Q: What does rev-vdW-DF2 give for Sc$_{2}$BiSe (space group R$\bar{3}$m)?
A: The mean atomic volume is 23.7 A^3/atom.

Q: What does DFT-r2SCAN give for MgZrCo (space group Cmcm) (at 9 GPa)?
A: The d$_{max}$ from Mg to its first coordination shell is 2.518 Å and the dilatation ΔV/V is -9.208 %.

Task: estimate the DFT-r2SCAN result for Al5N2As2Sb (space group R3m) (remark: without LO-TO splitting).
Answer: highest optical phonon frequency at Γ 711 cm^-1

Task: estimate the SevenNet-0 (machine-learned potential) result for Hf$_{2}$IrSi$_{2}$ (space group Immm).
Answer: mean atomic volume 16.6 A^3/atom

Task: estimate the DFT-PBEsol result for K2NiF4-type Ca$_{2}$SiO$_{4}$.
Answer: average lattice thermal conductivity at room temperature 13.85 W m⁻¹ K⁻¹, basal-plane (⊥ c) lattice thermal conductivity at room temperature 15.24 W m⁻¹ K⁻¹, lattice thermal conductivity κ$_{L}$ along c at room temperature 11.07 W m⁻¹ K⁻¹ and average lattice thermal conductivity of the isotopically pure crystal at room temperature 14.02 W m⁻¹ K⁻¹

Q: What does vdW-DF2 give for VMoSe$_{3}$Te (space group P3m1)?
A: The formation energy per atom is -0.48 eV/atom.

Q: What does DFT-r2SCAN give for WMoN$_{2}$ (space group Amm2)?
A: The electronic DOS in a window of about ±0.2 eV centered on the Fermi energy is 0.528 states/eV per atom.

Task: estimate the PBEsol+DMFT result for LiTiIrSn (space group F$\bar{4}$3m) (constrained to the LiHfIrSn lattice).
Answer: maximum dynamically screened moment of a d shell in the paramagnetic state 0.042 μB and largest instantaneous d-shell moment m$_{inst}$ 1.610 μB

Task: estimate the WC result for La$_{4}$O (space group Pm$\bar{3}$m) ((110) plane strained biaxially by -1.6%).
Answer: electronic DOS in a window of about ±0.2 eV centered on the Fermi energy 1.086 states/eV per atom

Q: What does optB88-vdW give for Pb$_{2}$Fe$_{2}$OS$_{2}$F$_{2}$ (space group I4/mmm) (constrained to the Ba$_{2}$Fe$_{2}$OS$_{2}$F$_{2}$ lattice)?
A: The net magnetization is 0.88 μB per atom.

Task: estimate the r2SCAN+D3(BJ) result for InAlTe$_{3}$ (space group C2/m).
Answer: conduction-band effective mass 0.43 m0

Q: What does mBEEF give for Cs$_{2}$Na$_{2}$HgAs$_{2}$ (space group R$\bar{3}$m) (remark: doubtful)?
A: The orientationally averaged effective hole mass (harmonic average) is 1.867 m0.

Task: estimate the DFT-PBEsol result for BeCu$_{2}$GeS$_{4}$ (space group I$\bar{4}$2m).
Answer: formation energy per atom -0.53 eV/atom

Q: What does vdW-DF give for MgSbO$_{2}$F (space group P2$_{1}$/m) (+2% axial strain in the [001] direction)?
A: The strain energy per atom is 0.977 meV/atom and the σ (uniaxial, tension positive) is 0.991 GPa.

Task: estimate the DFT-HSE06 result for CaMo$_{2}$O$_{4}$ (space group I4$_{1}$/amd) (+1.2% axial strain in the [100] direction).
Answer: calculated E$_{g}$ (direct) 2.199 eV, largest on-site spin moment 1.794 μB, strain energy per atom 1.411 meV/atom and σ (uniaxial, tension positive) 3.065 GPa

Task: estimate the rVV10 result for ZrTiGeS$_{6}$ (space group P3m1).
Answer: frequency of the lowest Γ-point optical mode (negative values denote imaginary frequencies) 26.74 cm^-1

Task: estimate the DFT-r2SCAN result for CuSi$_{2}$ (space group P4/mmm).
Answer: mean atomic volume 13.9 A^3/atom

Task: estimate the HISS result for Mg$_{2}$Sc$_{4}$Pd$_{3}$Zn$_{3}$ (space group Imm2) (remark: doubtful: it includes the strain energy of another functional's geometry).
Answer: enthalpy of mixing ΔH$_{mix}$ from the Fm$\bar{3}$m end members Sc$_{2}$PdZn and Mg$_{2}$PdZn -5.579 meV/atom

Task: estimate the DFT-r2SCAN result for geikielite (MgTiO$_{3}$) (space group R$\bar{3}$) (-3% axial strain in the [0001] direction).
Answer: mean strain normal to the load axis 0.600 %

Task: estimate the DFT-r2SCAN result for cubic ZrO$_{2}$.
Answer: frequency of the lowest Γ-point optical mode (negative values denote imaginary frequencies) 243.2 cm^-1, average ε$_{∞}$ 5.316, orientationally averaged refractive index in the long-wavelength limit 2.306 and Δn (n$_{e}$ − n$_{o}$) 0.000
In the lab, ZrO2 (Fm-3m) shows an electronic permittivity of 4.8 (cubic) and a refractive index of 2.18 (cubic, single crystal, at 589 nm, synthetic gem cubic zirconia). In the lab, ZrO2 (baddeleyite, P21/c) shows a size of the birefringence of 0.07 (single crystal, at 589 nm).

Task: estimate the DFT-r2SCAN result for LaInO3 (space group P63/mmc) (-1% uniaxial strain along [11-20]) (remark: without LO-TO splitting).
Answer: highest optical phonon frequency at Γ 634 cm^-1

Task: estimate the MACE-MPA-0 (machine-learned potential) result for NiAg$_{4}$Sn (space group C2/m) (remark: doubtful: it relaxed to a cell whose proportions differ from the given one's by over 8%).
Answer: mean atomic volume 17.5 A^3/atom

Q: What does DFT-r2SCAN give for CrTiSiC3 (space group P3m1)?
A: The frequency of the lowest Γ-point optical mode (negative values denote imaginary frequencies) is 87.07 cm^-1.

Q: What does PET-MAD-S 1.6+D3(BJ) (machine-learned potential) give for zinc blende GaN (space group F$\bar{4}$3m)?
A: The average lattice thermal conductivity at room temperature is 234.0 W m⁻¹ K⁻¹ and the average lattice thermal conductivity of the isotopically pure crystal at room temperature is 333.5 W m⁻¹ K⁻¹.
In experiments on GaN (hexagonal, P63mc), the thermal conductivity is 210 W/(m K).